Computed values

Crystal & Symmetry & Case & Functional & Calculated occupied-unoccupied gap [eV] \\
\hline
In$_4$NP$_2$As & #6 & point defect Se$_{As}$, 1 in 4 & HSE06 & 0.000 \\